Simulation summary

Formula & System & Theory & Remark & Molecular adsorption energy (negative if bound) [eV] \\
\hline
bare amorphous HfO2 & HfCl4 adsorbed on a full inhibitor layer of (dimethylamino)trimethylsilane (bound by SiMe3(NMe2) → SiC3H9* + C2H6N*; 0.8 per nm²), 1.19 nm² cell & r2SCAN+rVV10 & not checked against measurements; one patch of a glass that a learned potential made & -3.07 \\
clean molybdenum (110) surface & Mo(C6H6)2 adsorbed on a full inhibitor layer of acetic acid (bound by AcOH → C2H3O* + O* + ½ H2; 3.9 per nm²), lateral cell area: 1.54 nm² & rev-vdW-DF2//r2SCAN+rVV10 & not checked against measurements; a structure isn't fully relaxed & -1.06 \\
clean tungsten (110) surface & tetraisopropoxohafnium adsorbed on a full inhibitor layer of bis(dimethylamino)dimethylsilane (bound by SiMe2(NMe2)2 → SiC4H12N* + C2H6N*; 1.3 per nm²), less one molecule per cell,, lateral cell area: 1.48 nm² & r2SCAN+rVV10 & not checked against measurements & -2.95 \\
disordered RuO$_2$ layer on Ru(0001), with 3.8 OH per nm² (a model of ruthenium's native oxide) & bis(ethylcyclopentadienyl)ruthenium adsorbed on a full inhibitor layer of (dimethylamino)trimethylsilane (bound by SiMe3(NMe2) + H* → SiC3H9* + C2H7N; 2.5 per nm²), less one molecule per cell,, lateral cell area: 1.57 nm² & rev-vdW-DF2//r2SCAN+rVV10 & not checked against measurements; its electronic state is in doubt; one patch of a glass that a learned potential made & -0.76 \\
amorphous SiO2 with 4.1 OH per nm² & tetrakis(ethylmethylamido)hafnium adsorbed on a full inhibitor layer of bis(dimethylamino)dimethylsilane (bound by SiMe2(NMe2)2 + H* → SiC4H12N* + C2H7N; 2.1 per nm²), 1.45 nm² cell & rev-vdW-DF2//r2SCAN+rVV10 & not checked against measurements; one patch of a glass that a learned potential made; the slab has a lower form & -0.73 \\
clean ruthenium (0001) surface & RuO4 adsorbed on a full inhibitor layer of CF3COOH (bound by CF3COOH → C2O2F3* + ½ H2; 6.3 per nm²), less one molecule per cell,, lateral cell area: 1.57 nm² & rev-vdW-DF2//r2SCAN+rVV10 & not checked against measurements; it binds more strongly between the inhibitors & -0.18 \\
TiN(100) (clean surface) & tricarbonyl(2,3-dimethylbutadiene)ruthenium adsorbed on a full inhibitor layer of bis(dimethylamino)dimethylsilane (bound by SiMe2(NMe2)2 → SiC4H12N* + C2H6N*; 1.1 per nm²), lateral cell area: 1.78 nm² & r2SCAN+rVV10 & not checked against measurements & -1.07 \\
amorphous Si$_3$N$_4$ with 4.3 NH$_2$ and 4.3 NH per 100 Å² of surface & (cyclopentadienyl)tris(dimethylamido)hafnium adsorbed on a full inhibitor layer of 1,2,4-triazole (bound by triazole + NH2* → C2H2N3* + NH3; 3.4 per nm²), less one molecule per cell,, lateral cell area: 1.16 nm² & optB88-vdW//r2SCAN+rVV10 & not checked against measurements; one patch of a glass that a learned potential made; the slab has a lower form & -1.42 \\